Relaxed structures from a DFT study of these cases:
- an As vacancy with added H near the interface of Al2O3 on Ga-terminated GaAs(001)
- an As vacancy near the interface of Al2O3 on Ga-terminated GaAs(001)

They can include metastable forms and reference structures, such as a clean host or a free molecule. Learned potentials proposed many of the starting structures, and made any amorphous part.

A periodic cell (Al56As47Ga56H3O95, charge -2), relaxed in r2SCAN:
257
Lattice="11.3358 0 0 0 11.3358 0 -0.0466 0.1965 31.2178" pbc="T T T"
O 1.732 4.089 0.246
Ga 8.657 8.703 0.165
Ga 2.564 8.825 0.231
Ga 8.157 2.747 0.27
Ga 5.788 5.503 0.34
Ga 0.122 11.256 0.32
Ga 5.261 0.473 0.491
Ga 2.857 2.906 0.989
As 9.815 4.287 1.38
As 1.262 7.149 1.469
As 7.067 7.26 1.486
As 4.102 10.049 1.696
As 9.894 10.051 1.741
As 1.338 1.325 1.912
As 6.963 1.449 1.873
As 4.367 4.433 1.963
Ga 8.462 5.727 2.93
Ga 11.216 2.95 3.001
Ga 5.61 8.596 3.008
Ga 2.692 5.835 3.051
Ga 11.299 8.521 3.062
Ga 8.446 0.03 3.206
Ga 5.699 2.951 3.343
Ga 2.785 11.334 3.3
As 1.33 4.329 4.446
As 9.857 7.104 4.446
As 9.848 1.541 4.505
As 4.172 7.212 4.458
As 7.002 9.936 4.53
As 4.204 1.487 4.615
As 7.14 4.414 4.57
As 1.331 9.905 4.584
Ga 11.26 0.072 5.927
Ga 11.273 5.72 5.919
Ga 5.599 5.786 5.909
Ga 8.451 8.514 5.925
Ga 5.627 0.053 5.996
Ga 2.734 2.922 5.953
Ga 8.478 2.924 5.988
Ga 2.799 8.555 5.986
As 4.199 4.338 7.313
As 1.37 7.123 7.343
As 9.861 9.965 7.323
As 1.333 1.473 7.355
As 7.054 1.485 7.362
As 9.892 4.314 7.379
As 7.02 7.148 7.364
As 4.201 9.978 7.387
Ga 5.597 2.897 8.762
Ga 11.252 2.862 8.821
Ga 2.796 5.729 8.774
Ga 8.436 5.706 8.788
Ga 5.646 8.593 8.818
Ga 11.3 8.559 8.771
Ga 2.756 11.383 8.795
Ga 8.473 11.386 8.785
As 1.382 4.289 10.144
As 9.854 1.436 10.243
As 4.2 1.453 10.156
As 7.034 4.266 10.19
As 9.875 7.132 10.151
As 4.197 7.17 10.183
As 1.344 9.977 10.226
As 7.084 9.992 10.206
Ga 5.704 0.137 11.623
Ga 2.751 2.841 11.56
Ga 5.628 5.736 11.564
Ga 11.301 5.704 11.555
Ga 8.602 8.632 11.634
Ga 8.334 2.761 11.702
Ga 2.788 8.569 11.66
Ga 11.217 11.314 11.738
As 9.921 4.216 12.916
As 4.148 4.307 12.887
As 7.111 7.149 12.908
As 1.37 1.478 13.047
As 1.33 7.108 13.023
As 4.294 10.004 12.986
As 7.062 1.326 13.229
As 9.73 10.08 13.221
Ga 8.564 5.7 14.242
Ga 5.55 2.918 14.289
Ga 2.934 0.149 14.412
Ga 2.703 5.574 14.36
Ga 5.728 8.528 14.373
Ga -0.021 8.664 14.401
Ga 11.204 2.838 14.521
As 7.097 4.34 15.558
As 4.24 6.963 15.601
As 9.786 1.211 15.684
As 9.904 7.068 15.779
As 1.654 9.952 15.764
As 4.092 1.745 15.932
As 1.282 4.327 15.947
Ga 6.751 9.939 16.092
Ga 8.369 2.772 16.859
Ga 0.235 0.207 16.97
Ga 5.761 5.714 17.007
Ga 5.763 0.522 17.185
Ga 2.968 8.254 17.152
H 7.981 9.4 17.192
Ga 0.18 6.072 17.35
Ga 2.375 2.786 17.541
Ga 8.423 7.778 17.52
O 6.943 1.863 17.902
O 6.667 7.156 17.923
O 1.236 7.654 17.866
H 5.04 4.749 18.022
O 1.323 1.308 18.195
O 8.728 3.692 18.436
O 4.284 8.454 18.531
O 11.24 10.441 18.461
O 4.667 11.262 18.657
O 11.285 5.099 18.924
O 9.544 7.666 18.947
O 2.817 3.921 18.997
Al 0.703 8.942 18.976
Al 7.536 2.502 19.47
Al 5.813 7.644 19.5
O 2.13 10.015 19.453
Al 1.057 0.151 19.585
Al 10.023 3.92 19.665
Al 3.896 9.774 19.692
Al 4.381 4.074 20.047
Al 5.213 0.773 20.056
O 6.381 3.826 20.09
Al 1.384 4.759 20.096
O 4.886 6.088 20.164
O 6.918 0.741 20.289
O 1.849 6.615 20.306
O 9.081 2.382 20.369
O 0.31 3.183 20.357
O 7.3 6.946 20.435
O 6.081 9.319 20.408
Al 8.901 7.653 20.557
O 0.094 8.636 20.635
O 4.371 2.233 20.662
Al 7.224 5.237 20.814
O 10.879 11.363 20.781
O 9.04 4.965 20.87
O 1.842 0.983 21.045
Al 3.45 6.707 21.013
O 3.831 8.454 21.077
O 8.765 9.366 21.06
Al 7.351 10.496 21.155
O 4.267 11.008 21.155
O 3.09 4.676 21.273
Al 9.708 1.181 21.372
Al 0.545 7.072 21.44
Al 10.428 9.823 21.523
Al 0.876 2.289 21.717
O 0.32 5.278 21.697
Al 3.416 1.182 21.771
O 9.924 7.16 22.054
O 8.553 0.255 22.22
Al 5.003 9.318 22.154
Al 9.991 5.278 22.403
O 6.732 5.237 22.532
O 10.744 1.884 22.653
O 6.464 10.344 22.813
O 2.109 2.838 22.872
O 3.525 6.593 22.898
Al 2.931 4.541 23.034
O 5.997 7.905 23.013
O 1.039 7.682 23.054
O 6.657 2.146 23.25
O 9.003 3.889 23.33
Al 5.362 6.223 23.311
O 10.736 9.724 23.291
O 3.966 0.893 23.432
Al 7.215 3.828 23.503
O 3.695 9.446 23.548
O 4.586 4.41 23.621
Al 7.632 0.372 23.73
Al 10.635 7.652 23.818
Al 2.636 7.956 23.788
Al 9.82 2.495 24.026
O 10.607 5.855 24.045
Al 7.093 8.906 24.049
O 1.472 0.728 24.281
Al 5.311 1.662 24.253
Al 0.355 10.705 24.439
Al 3.055 10.929 24.423
Al 1.517 2.624 24.626
O 1.993 4.515 24.591
O 8.209 10.223 24.57
O 8.754 7.842 24.67
O 8.732 1.42 24.836
O 11.136 3.116 24.994
O 1.74 9.722 24.993
O 5.278 6.316 25.069
O 6.387 0.531 25.192
O 6.79 4.234 25.155
Al 4.978 4.487 25.394
Al 10.872 4.843 25.412
O 4.654 2.676 25.51
O 2.33 7.231 25.487
Al 9.451 9.413 25.488
O 10.996 8.2 25.571
O 6.081 8.986 25.602
O 10.589 10.805 25.805
O 3.956 11.417 25.917
Al 2.235 5.514 26.044
Al 1.313 8.506 26.217
O 9.379 5.15 26.338
Al 5.84 7.365 26.326
Al 5.621 10.555 26.349
Al 7.769 1.175 26.405
O 2.014 2.338 26.38
Al 8.95 7.126 26.487
Al 3.684 1.748 26.593
Al 7.587 4.595 26.705
O 3.748 4.898 26.656
O 0.611 5.279 26.765
O 7.325 6.532 26.802
O 7.909 2.805 27.037
O 8.856 8.94 27.088
Al 10.524 11.107 27.535
O 6.665 0.177 27.595
O 4.612 7.26 27.586
O 2.07 9.048 27.743
O 9.06 0.702 27.79
Al 0.848 2.321 27.773
O 6.046 4.551 27.803
O 4.806 9.866 27.829
O 0.684 0.576 28.01
O 10.662 3.18 27.994
O 9.923 6.943 27.991
Al 10.388 5.203 28.102
O 4.337 1.697 28.207
Al 4.507 5.564 28.268
Al 9.001 2.674 28.427
Al 3.727 8.562 28.375
O 10.992 9.721 28.497
O 8.622 4.533 28.756
Al 9.637 8.572 28.76
Al 4.816 11.334 28.764
Al 1.406 10.373 28.913
O 1.852 2.859 29.116
O 3.023 5.409 29.116
Al 7.682 11.469 29.206
Al 6.944 4.872 29.297
O 3.005 11.314 29.282
Al 3.127 1.739 29.531
O 0.092 5.366 29.582
O 5.677 6.047 29.741
O 8.411 9.854 29.705
Al 1.706 4.597 29.794
O 8.272 1.858 29.868
O 3.499 8.5 30.051
O 5.999 11.46 30.071
H 10.767 0.956 30.396
O 9.777 7.74 30.462
O 1.162 10.145 30.693
O 6.889 4.219 30.922
O 3.941 1.981 31.047
Ga 10.848 6.273 31.147

A periodic cell (Al56As47Ga56H3O95, charge -2), relaxed in r2SCAN:
257
Lattice="11.3358 0 0 0 11.3358 0 -0.0466 0.1965 31.2178" pbc="T T T"
O 1.736 4.092 0.247
Ga 8.678 8.712 0.165
Ga 2.578 8.837 0.23
Ga 8.174 2.756 0.263
Ga 5.809 5.525 0.33
Ga 0.145 11.277 0.314
Ga 5.277 0.486 0.483
Ga 2.88 2.921 0.979
As 9.83 4.306 1.384
As 1.275 7.168 1.469
As 7.085 7.283 1.488
As 4.118 10.072 1.697
As 9.913 10.078 1.732
As 1.36 1.349 1.913
As 6.976 1.472 1.87
As 4.383 4.46 1.951
Ga 8.488 5.761 2.931
Ga 11.247 2.986 2.999
Ga 2.719 5.869 3.044
Ga 5.639 8.633 3.009
Ga 11.322 8.558 3.055
Ga 8.474 0.066 3.196
Ga 2.812 0.034 3.303
Ga 5.724 2.991 3.333
As 1.359 4.374 4.448
As 9.884 7.151 4.447
As 9.873 1.581 4.501
As 4.196 7.253 4.454
As 7.037 9.984 4.532
As 4.232 1.535 4.613
As 7.161 4.456 4.568
As 1.352 9.945 4.584
Ga 11.292 0.126 5.924
Ga 5.632 5.844 5.906
Ga 11.314 5.782 5.918
Ga 8.493 8.572 5.931
Ga 5.665 0.11 5.991
Ga 2.777 2.983 5.954
Ga 8.509 2.974 5.98
Ga 2.828 8.605 5.982
As 1.376 1.528 7.347
As 4.228 4.418 7.323
As 9.91 10.025 7.342
As 7.079 1.554 7.368
As 9.922 4.377 7.362
As 1.409 7.186 7.358
As 7.047 7.218 7.359
As 4.24 10.031 7.372
Ga 2.816 0.114 8.779
Ga 8.494 0.108 8.776
Ga 5.642 2.999 8.767
Ga 11.312 2.951 8.788
Ga 2.848 5.822 8.809
Ga 8.48 5.786 8.765
Ga 0.034 8.638 8.805
Ga 5.663 8.65 8.823
As 4.223 1.559 10.139
As 1.415 4.375 10.146
As 9.916 7.2 10.141
As 9.899 1.525 10.187
As 7.049 4.415 10.19
As 4.26 7.243 10.247
As 7.101 10.052 10.204
As 1.484 10.027 10.262
Ga 0.009 0.126 11.616
Ga 5.666 0.186 11.573
Ga 2.792 2.949 11.571
Ga 8.459 2.969 11.586
Ga 0.025 5.809 11.566
Ga 8.479 8.534 11.617
Ga 5.729 5.896 11.703
Ga 2.933 8.64 11.817
As 4.171 4.402 12.921
As 9.933 4.372 12.927
As 9.961 9.971 12.943
As 1.365 1.593 13.025
As 7.037 1.59 13.014
As 1.39 7.162 13.078
As 7.002 7.403 13.156
As 4.429 10.191 13.174
Ga 8.519 5.853 14.228
Ga 8.332 11.176 14.288
Ga 2.877 0.266 14.417
Ga 5.522 3.036 14.378
Ga 11.209 2.954 14.459
Ga 2.777 5.667 14.502
Ga 0.013 8.649 14.498
Ga 6.21 10.113 15.076
As 4.345 7.198 15.504
As 7.093 4.428 15.579
As 9.805 1.315 15.714
As 9.799 7.201 15.838
As 1.688 9.965 15.767
As 4.043 1.81 15.966
As 1.209 4.387 15.972
Ga 8.171 2.716 16.836
Ga 0.223 0.114 16.95
Ga 5.689 5.837 16.98
Ga 5.576 0.24 17.077
Ga 2.965 8.074 17.201
Ga 0.011 6.124 17.418
Ga 2.276 2.799 17.539
Ga 8.364 8.069 17.639
H 7.983 9.584 17.707
O 6.887 1.647 17.842
O 1.179 7.63 17.882
H 5 4.813 17.981
O 6.667 7.171 17.952
O 1.232 1.281 18.167
O 8.671 3.535 18.415
O 11.17 10.405 18.449
O 4.199 8.316 18.628
O 4.611 11.107 18.632
O 11.216 5.021 18.919
O 9.603 7.556 18.946
O 2.756 3.879 19.005
Al 0.626 8.905 18.985
Al 7.478 2.353 19.442
Al 5.811 7.585 19.511
O 2.056 9.98 19.454
Al 0.996 11.456 19.582
Al 9.954 3.83 19.657
Al 3.799 9.667 19.729
Al 5.164 0.669 19.999
O 6.34 3.736 20.045
Al 4.348 3.997 20.04
Al 1.324 4.704 20.09
O 4.897 6.03 20.216
O 6.865 0.65 20.275
O 1.817 6.544 20.303
O 9.014 2.301 20.379
O 0.249 3.115 20.356
O 7.303 6.879 20.436
Al 8.911 7.566 20.543
O 6.031 9.23 20.458
O 4.333 2.144 20.604
O 0.076 8.595 20.661
Al 7.174 5.164 20.781
O 10.845 11.306 20.783
O 9.002 4.888 20.859
O 1.804 0.948 21.034
Al 3.425 6.637 21.012
O 8.739 9.287 21.048
O 3.738 8.398 21.142
O 4.218 10.937 21.134
Al 7.318 10.412 21.152
O 3.078 4.61 21.272
Al 9.674 1.121 21.38
Al 0.524 7.018 21.447
Al 10.388 9.769 21.536
Al 3.392 1.112 21.742
Al 0.841 2.247 21.724
O 0.298 5.215 21.696
O 9.912 7.091 22.054
O 8.523 0.175 22.212
Al 4.975 9.246 22.161
Al 9.963 5.216 22.393
O 6.703 5.163 22.511
O 10.712 1.822 22.66
O 6.433 10.285 22.82
O 2.065 2.804 22.876
O 3.495 6.516 22.907
Al 2.909 4.496 23.034
O 5.974 7.841 23.019
O 1.018 7.626 23.063
O 6.638 2.086 23.239
O 8.983 3.836 23.329
Al 5.343 6.155 23.297
O 10.708 9.675 23.304
O 3.939 0.845 23.412
Al 7.195 3.769 23.49
O 4.566 4.345 23.618
O 3.681 9.394 23.572
Al 7.606 0.318 23.725
Al 10.616 7.593 23.826
Al 2.624 7.897 23.779
Al 9.801 2.449 24.033
O 10.588 5.796 24.042
Al 7.069 8.859 24.043
Al 5.285 1.612 24.238
O 1.453 0.689 24.282
Al 0.334 10.667 24.439
Al 3.033 10.883 24.423
Al 1.497 2.582 24.628
O 1.978 4.473 24.6
O 8.184 10.175 24.57
O 8.746 7.796 24.669
O 8.707 1.373 24.833
O 11.116 3.069 25.002
O 1.714 9.69 25.002
O 6.774 4.181 25.147
O 5.263 6.259 25.06
O 6.365 0.488 25.188
Al 4.959 4.434 25.385
Al 10.864 4.799 25.416
O 4.638 2.626 25.502
O 2.32 7.192 25.49
Al 9.437 9.373 25.48
O 10.982 8.15 25.58
O 6.063 8.942 25.599
O 10.568 10.769 25.804
O 3.938 11.376 25.914
Al 2.228 5.475 26.047
Al 1.302 8.467 26.219
O 9.37 5.115 26.342
Al 5.823 7.318 26.311
Al 5.607 10.514 26.342
Al 7.75 1.145 26.402
O 2.002 2.301 26.382
Al 8.942 7.09 26.487
Al 3.67 1.706 26.588
Al 7.574 4.561 26.689
O 3.741 4.854 26.659
O 0.602 5.242 26.77
O 7.313 6.492 26.789
O 7.905 2.776 27.036
O 8.845 8.906 27.087
Al 10.513 11.077 27.532
O 4.6 7.227 27.578
O 6.651 11.485 27.595
O 2.065 9.016 27.746
O 9.048 0.673 27.795
Al 0.843 2.292 27.778
O 6.047 4.519 27.81
O 4.803 9.837 27.832
O 0.674 0.547 28.009
O 10.659 3.152 28
O 9.906 6.911 27.999
Al 10.383 5.174 28.106
O 4.338 1.675 28.198
Al 4.509 5.534 28.263
Al 8.997 2.651 28.426
Al 3.725 8.534 28.374
O 10.988 9.693 28.495
O 8.63 4.504 28.768
Al 9.633 8.546 28.755
Al 4.825 11.314 28.755
Al 1.405 10.353 28.906
O 1.85 2.837 29.119
O 3.034 5.383 29.124
Al 7.685 11.454 29.202
Al 6.955 4.864 29.293
O 3.009 11.297 29.278
Al 3.134 1.723 29.526
O 0.095 5.353 29.582
O 5.693 6.047 29.73
O 8.413 9.841 29.704
Al 1.706 4.579 29.791
O 8.276 1.845 29.874
O 3.507 8.488 30.055
O 6.003 11.452 30.069
H 10.796 0.986 30.395
O 9.788 7.736 30.465
O 1.167 10.149 30.692
O 6.906 4.232 30.928
O 3.952 1.987 31.038
Ga 10.864 6.273 31.143

A periodic cell (Al56As47Ga56H3O95, charge -1, net moment 1 μB), relaxed in r2SCAN:
257
Lattice="11.3358 0 0 0 11.3358 0 -0.0466 0.1965 31.2178" pbc="T T T"
Ga 8.658 8.708 0.164
Ga 2.566 8.83 0.231
Ga 8.159 2.751 0.265
O 1.73 4.096 0.255
Ga 5.79 5.509 0.335
Ga 0.124 11.262 0.316
Ga 5.264 0.478 0.491
Ga 2.859 2.911 0.988
As 9.815 4.294 1.379
As 1.262 7.156 1.469
As 7.067 7.267 1.485
As 4.103 10.056 1.697
As 9.894 10.06 1.739
As 1.338 1.332 1.911
As 6.965 1.458 1.873
As 4.368 4.441 1.96
Ga 8.463 5.736 2.92
Ga 11.218 2.961 2.991
Ga 2.693 5.843 3.04
Ga 5.611 8.604 3.001
Ga 11.299 8.532 3.053
Ga 8.448 0.041 3.199
Ga 5.702 2.962 3.335
Ga 2.787 11.343 3.295
As 1.331 4.341 4.441
As 9.857 7.116 4.44
As 9.849 1.554 4.502
As 4.171 7.221 4.454
As 7.003 9.947 4.525
As 4.207 1.499 4.609
As 7.141 4.425 4.566
As 1.33 9.915 4.579
Ga 11.262 0.086 5.912
Ga 2.738 2.936 5.937
Ga 11.274 5.735 5.905
Ga 5.598 5.795 5.895
Ga 8.451 8.524 5.91
Ga 5.63 0.063 5.982
Ga 8.48 2.94 5.978
Ga 2.797 8.565 5.973
As 1.336 1.489 7.343
As 4.199 4.351 7.308
As 1.369 7.136 7.34
As 9.863 9.977 7.311
As 7.056 1.498 7.353
As 9.894 4.335 7.374
As 7.018 7.158 7.354
As 4.2 9.988 7.375
Ga 5.6 2.911 8.745
Ga 2.76 0.065 8.771
Ga 8.479 0.063 8.76
Ga 11.265 2.889 8.797
Ga 2.797 5.743 8.762
Ga 8.436 5.727 8.777
Ga 5.634 8.593 8.796
Ga 11.298 8.576 8.756
As 4.196 1.473 10.142
As 1.383 4.312 10.143
As 9.861 1.461 10.213
As 7.033 4.284 10.18
As 4.194 7.179 10.184
As 9.876 7.155 10.154
As 1.358 9.983 10.21
As 7.069 10.009 10.174
Ga 5.684 0.134 11.592
Ga 2.758 2.859 11.55
Ga 5.628 5.744 11.561
Ga 11.298 5.72 11.556
Ga 8.533 8.634 11.603
Ga 8.356 2.788 11.67
Ga 2.792 8.584 11.66
Ga 11.265 11.383 11.682
As 9.93 4.222 12.913
As 4.164 4.303 12.893
As 7.103 7.154 12.921
As 1.388 1.499 13.046
As 1.326 7.127 13.024
As 4.301 10.01 12.986
As 9.821 10.047 13.127
As 7.065 1.338 13.165
Ga 8.572 5.703 14.234
Ga 5.563 2.916 14.338
Ga 2.941 0.153 14.403
Ga 2.702 5.569 14.381
Ga 5.719 8.532 14.384
Ga 11.208 2.838 14.519
Ga -0.002 8.662 14.491
As 7.112 4.35 15.566
As 4.237 6.964 15.604
As 9.795 1.187 15.658
As 9.901 7.061 15.791
As 1.674 9.968 15.782
As 4.092 1.737 15.939
As 1.278 4.322 15.955
Ga 6.721 9.905 16.145
Ga 8.371 2.75 16.857
Ga 0.235 0.21 16.985
Ga 5.76 5.718 17.017
Ga 5.753 0.513 17.215
Ga 2.976 8.25 17.174
H 7.99 9.398 17.196
Ga 0.185 6.075 17.371
Ga 8.42 7.769 17.541
Ga 2.372 2.788 17.564
O 6.958 1.849 17.89
O 6.659 7.165 17.924
O 1.237 7.659 17.866
H 5.036 4.742 18.008
O 1.32 1.307 18.199
O 8.751 3.667 18.422
O 4.288 8.469 18.53
O 11.244 10.436 18.461
O 4.655 11.284 18.677
O 11.29 5.095 18.927
O 2.825 3.92 19.002
O 9.546 7.648 18.954
Al 0.708 8.941 18.991
Al 7.537 2.485 19.475
Al 5.808 7.645 19.519
O 2.132 10.014 19.459
Al 1.057 0.148 19.6
Al 10.026 3.911 19.671
Al 3.901 9.779 19.711
Al 5.203 0.781 20.088
O 6.384 3.822 20.077
Al 4.38 4.073 20.069
Al 1.382 4.763 20.116
O 4.875 6.082 20.161
O 6.913 0.747 20.286
O 1.845 6.622 20.31
O 9.081 2.379 20.372
O 0.314 3.181 20.358
O 7.296 6.94 20.433
O 6.08 9.327 20.398
Al 8.899 7.646 20.568
O 0.089 8.636 20.641
O 4.367 2.243 20.69
Al 7.227 5.229 20.816
O 10.877 11.359 20.78
O 9.041 4.962 20.864
O 1.84 0.984 21.047
Al 3.447 6.705 21.024
O 3.845 8.449 21.076
O 8.762 9.361 21.057
Al 7.349 10.495 21.158
O 4.258 11.012 21.171
O 3.078 4.678 21.279
Al 9.708 1.178 21.378
Al 0.54 7.072 21.451
Al 10.421 9.823 21.532
Al 0.875 2.288 21.724
O 0.318 5.275 21.697
Al 3.403 1.195 21.799
O 9.922 7.153 22.058
O 8.55 0.249 22.217
Al 5 9.316 22.174
Al 9.989 5.272 22.408
O 6.731 5.229 22.529
O 10.744 1.882 22.655
O 6.463 10.341 22.812
O 2.122 2.824 22.872
O 3.525 6.593 22.903
Al 2.935 4.537 23.044
O 6.001 7.901 23.014
O 1.036 7.678 23.061
O 6.656 2.139 23.252
O 9.003 3.883 23.326
Al 5.364 6.219 23.319
O 10.737 9.723 23.295
O 3.969 0.886 23.448
Al 7.214 3.821 23.505
O 4.59 4.409 23.624
O 3.694 9.439 23.554
Al 7.634 0.367 23.734
Al 10.632 7.646 23.829
Al 2.632 7.952 23.802
Al 9.821 2.493 24.032
O 10.608 5.848 24.047
Al 7.099 8.898 24.056
O 1.474 0.723 24.285
Al 5.316 1.655 24.264
Al 0.357 10.699 24.446
Al 3.057 10.923 24.437
Al 1.52 2.616 24.634
O 1.994 4.507 24.593
O 8.213 10.217 24.567
O 8.757 7.837 24.672
O 8.733 1.416 24.837
O 11.138 3.113 24.995
O 1.741 9.714 25
O 5.28 6.313 25.075
O 6.393 0.524 25.197
O 6.793 4.232 25.156
Al 4.981 4.483 25.401
Al 10.873 4.838 25.417
O 4.658 2.673 25.515
O 2.328 7.225 25.494
Al 9.452 9.412 25.494
O 10.997 8.197 25.578
O 6.084 8.982 25.605
O 10.59 10.803 25.81
O 3.96 11.413 25.928
Al 2.235 5.508 26.049
Al 1.312 8.5 26.229
O 9.38 5.149 26.341
Al 5.841 7.362 26.333
Al 7.772 1.173 26.411
O 2.017 2.335 26.386
Al 5.625 10.55 26.357
Al 8.952 7.123 26.494
Al 3.688 1.747 26.6
Al 7.589 4.593 26.707
O 3.748 4.893 26.66
O 0.613 5.274 26.769
O 7.327 6.529 26.806
O 7.913 2.805 27.038
O 8.854 8.937 27.092
Al 10.527 11.108 27.54
O 6.666 0.177 27.601
O 4.61 7.256 27.589
O 9.062 0.702 27.794
Al 0.851 2.32 27.781
O 6.048 4.549 27.804
O 2.074 9.045 27.751
O 4.813 9.861 27.838
O 0.688 0.575 28.015
O 10.665 3.18 27.998
O 9.925 6.941 27.997
Al 10.39 5.201 28.107
O 4.342 1.697 28.214
Al 4.508 5.561 28.271
Al 9.004 2.674 28.429
Al 3.732 8.56 28.382
O 10.994 9.72 28.5
O 8.626 4.532 28.761
Al 9.64 8.571 28.762
Al 4.821 11.333 28.768
Al 1.41 10.374 28.915
O 1.853 2.857 29.125
O 3.031 5.403 29.127
Al 7.684 11.47 29.209
Al 6.948 4.874 29.297
O 3.01 11.312 29.288
Al 3.131 1.738 29.535
O 0.095 5.367 29.587
O 5.683 6.052 29.739
O 8.414 9.855 29.708
Al 1.708 4.596 29.8
O 8.275 1.859 29.872
O 3.506 8.497 30.06
O 6.003 11.462 30.077
H 10.768 0.966 30.397
O 9.78 7.743 30.467
O 1.164 10.149 30.697
O 6.891 4.225 30.925
O 3.942 1.984 31.054
Ga 10.85 6.277 31.145
